Formula, Space group, System, Theory, Static εr, experiment
Ta2O5, "Pmmn, orthorhombic", -, PBE, 47.2, Ta2O5 (phase not stated): static permittivity 26 (approximate)
theta-Al2O3, -, -1% strain applied along the [001] axis, PBEsol, 8.7, "unstrained Al2O3 (R-3c): static permittivity 10 (substrate, at 10 GHz)"